1. HfO2 in Pca21, interstitial H next to interstitial H, charge +1, spin 1/2, about C1 symmetry, nucleus: Hf with 7 O at 2.05 to 2.22 Å, 4.63 Å from the atom with the most spin: DD-PBE0 on HSE06 geometries (remark: hardly checked against measurements for such a metal; this charge is never the stable one; the electron may be partly the host's own; the orbital term is left out, and may be large; the isotropic part lacks core polarization) ¹⁷⁷Hf Fermi contact hyperfine interaction 35.5 MHz, axial part (A∥ − A$_{iso}$)/2 of the ¹⁷⁷Hf hyperfine tensor 0.96 MHz